Simulation summary

* YBi3V4O16 (C222), electrons: r2SCAN + SOC highest power factor over relaxation time (300 K) 14 ×10¹⁰ W/(m K² s), highest power factor over relaxation time (600 K) 22 ×10¹⁰ W/(m K² s), highest power factor over relaxation time (900 K) 27 ×10¹⁰ W/(m K² s)
* LaAuTeS (R-3m), hole transport: r2SCAN + SOC (remark: The undoped crystal's own electrons and holes change the coefficient by 10 μV/K or more up to 10¹⁹ per cm³ at 300 K, up to 10²⁰ at 600 K and up to 10²⁰ at 900 K, and the second set's often at heavier doping and lower temperature too. Those values, of which some even have their sign reversed, hang on the gap, and on giving electrons and holes the same relaxation time. r2SCAN can close a real gap) highest power factor over relaxation time (300 K) 4.0 ×10¹⁰ W/(m K² s), highest power factor over relaxation time (600 K) 13 ×10¹⁰ W/(m K² s), highest power factor over relaxation time (900 K) 26 ×10¹⁰ W/(m K² s)
* La3AuSnS7 (P6_3), conduction-band electrons: r2SCAN + SOC highest power factor over relaxation time (300 K) 16 ×10¹⁰ W/(m K² s), highest power factor over relaxation time (600 K) 22 ×10¹⁰ W/(m K² s), highest power factor over relaxation time (900 K) 23 ×10¹⁰ W/(m K² s)
* palladium selenite (C2/m), hole transport: HSE06 + SOC highest power factor over relaxation time (300 K) 11 ×10¹⁰ W/(m K² s), highest power factor over relaxation time (600 K) 22 ×10¹⁰ W/(m K² s), highest power factor over relaxation time (900 K) 32 ×10¹⁰ W/(m K² s)
* Y3CuGeS7 (P63), electrons: HSE06 + SOC highest power factor over relaxation time (300 K) 21 ×10¹⁰ W/(m K² s), highest power factor over relaxation time (600 K) 37 ×10¹⁰ W/(m K² s), highest power factor over relaxation time (900 K) 41 ×10¹⁰ W/(m K² s)
* Mg3Sn(CO3)4 (R32), conduction-band electrons: HSE06 + SOC highest power factor over relaxation time (300 K) 6.1 ×10¹⁰ W/(m K² s), highest power factor over relaxation time (600 K) 14 ×10¹⁰ W/(m K² s), highest power factor over relaxation time (900 K) 19 ×10¹⁰ W/(m K² s)
* wolframite-type scandium tantalate, hole transport: HSE06 + SOC highest power factor over relaxation time (300 K) 21 ×10¹⁰ W/(m K² s), highest power factor over relaxation time (600 K) 39 ×10¹⁰ W/(m K² s), highest power factor over relaxation time (900 K) 45 ×10¹⁰ W/(m K² s)
* dipotassium molybdate (C2/m), conduction-band electrons: r2SCAN + SOC highest power factor over relaxation time (300 K) 7.0 ×10¹⁰ W/(m K² s), highest power factor over relaxation time (600 K) 9.7 ×10¹⁰ W/(m K² s), highest power factor over relaxation time (900 K) 9.9 ×10¹⁰ W/(m K² s)